First-principles data

crystal	space group	case	functional	remark	result	experimental value
CdMnSe2	R3m	(11-20) surface, 6.4 Å thick film	PBE	-	ionization potential 4.76 eV	-
RhCo	P63/mmc	(10-10) surface, 4.5 Å thick film	PBEsol	-	mean distance to the nearest neighbour 2.454 Å; distance between the film's outermost nuclei 3.249 Å; shortest distance between two atoms 2.408 Å	-
CdAl2	Immm	-	PBEsol	-	bulk modulus 70 GPa	-
Hf2ZrSe4Te2	C2/m	-	LDA	-	density of states within about 0.4 eV of the Fermi level 0.187 states/eV per atom	-
tetragonal MoO2	-	(100) surface, 11.7 Å thick film	LDA	doubtful	work function 4.93 eV	MoO2 (P21/c): work function 5.9 eV (photoemission spectroscopy)
wolframite NiWO4	-	(001) surface, 5.0 Å thick film	revPBE	-	ionization potential 6.17 eV	-
CoNiSi4	P4/mmm	(101) surface, 12.3 Å thick film	WC	doubtful: it includes the strain energy of another functional's geometry	surface energy 1.60 J/m2	-
ordered Cd0.5Hg0.5Se0.5Te0.5	P3m1	(11-20) surface, 9.1 Å thick film	LDA	doubtful: it includes the strain energy of another functional's geometry	surface energy 0.25 J/m2	-
YCoO3	R-3c	-	LDA	-	volume 9.7 Å³/atom	-
CoZnO2	P-4m2	neutral interstitial oxygen (O_i), 32-atom host supercell, chemical potentials taken from the elemental phases	vdW-DF-cx	doubtful: it includes the strain energy of another functional's geometry	formation energy -1.19 eV	-
ZrSnS4	P3m1	aluminum-for-tin substitution (AlSn), 1 out of 4	PBE+D3(BJ)	doubtful	net spin moment of the cell 0.154 μB; largest spin moment on one atom 0.012 μB	-
BiSbSeTe2	R3m	nanosheet, 3-layer	LDA	doubtful	ionization potential 5.10 eV	-
Pb3CdS4	R-3m	-	PBE	-	hole mass (harmonic mean over directions) 0.329 m_e; shear modulus (Hill average) 22.17 GPa; Young's modulus (Hill average) 58.88 GPa; elastic constant C11 82.95 GPa; elastic constant C12 45.83 GPa	-
MoRu	P-6m2	neutral ruthenium vacancy (VRu), supercell of 36 atoms	PBE	-	mean outward shift of the defect site's first shell of neighbours -0.006 Å; largest shift of a host atom 0.053 Å	-
Janus SnSSe	-	nanosheet, 2-layer	PBE+D3(BJ)	doubtful	electron affinity 5.03 eV	-
TiSnS2Te2	P3m1	arsenic-for-sulfur substitution (AsS) (next to 3 Sn), 1 out of 8	LDA	doubtful	density of states within about 0.4 eV of the Fermi level 0.403 states/eV per atom	-
ordered Zr0.5Ti0.5Se2	P2/m	nanosheet, 3-layer	PBE+D3(BJ)	-	cleavage energy 0.55 J/m2	-
W2MoS5Se	Cm	sheet, 2 layers	LDA	doubtful	ionization potential 5.76 eV	-
SnCuO2	P4mm	-	PBE+D3(BJ)+U	-	volume 14.6 Å³/atom	-
Pb3ZrHf2O9	Amm2	-	rSCAN	-	hole mass (harmonic mean over directions) 0.593 m_e	-
ordered Hf0.75Zr0.25N	Pm-3m	-	r²SCAN	-	lattice constant a 4.530 Å	-
ordered Ge0.2Si0.8	Cm	magnesium-for-silicon substitution (MgSi) (site 6 of 8), 1 out of 24	r²SCAN	-	lattice constant a 12.95 Å; lattice constant b 3.882 Å; lattice constant c 9.588 Å; mean distance from the doped site to its 4 nearest neighbours 2.569 Å; change in volume per atom 1.836 %	-
ordered GeS0.5Se1.5	C2	+2% (100) epitaxial strain, {001} in tetragonal indexing	HSE06@PBE	-	computed widest gap near the Fermi level 2.663 eV; computed gap between filled and empty levels 2.663 eV	-
cristobalite-type GeO2	P41212	(001) surface, 12.6 Å thick film	LDA	doubtful: it includes the strain energy of another functional's geometry	surface energy 1.72 J/m2	-
Pt8SiGe3	I4/mmm	-	PET-OMat-S (machine-learned potential)	-	formation energy -0.47 eV/atom	-
vacancy-ordered double perovskite Rb2SnCl6	Fm-3m	Al substituting for Sn, 1 in 4	PBE+D3(BJ)	-	net spin moment of the cell 0.911 μB; largest spin moment on one atom 0.099 μB	-
NaCu4O4	P-3m1	-	MACE-MPA-0 (machine-learned potential)	-	formation energy -0.66 eV/atom	-
LaCu3Ni2	Cmmm	-	PBE	doubtful: it includes the strain energy of another functional's geometry	energy of mixing from LaNi5 and LaCu5 in the P6/mmm structure -34.80 meV/atom	-
tetragonal SrHfO3	-	bismuth-for-strontium substitution (BiSr), 1 out of 8	RPBE	doubtful: it includes the strain energy of another functional's geometry	substitution energy 6.54 eV	-
InGa2Al3N6	P3m1	neutral gallium vacancy (VGa) (site 2 of 2), 36-atom host supercell, chemical potentials taken from the elemental phases	PBEsol	-	formation energy 7.29 eV	-
ordered In0.5Ga0.5Se	R3m	-	PBE+D3(BJ)	-	bulk modulus 29 GPa	-
InGaN2	Pmc21	-	PBE	-	lattice constant a 3.376 Å; lattice constant b 5.904 Å; lattice constant c 5.506 Å	-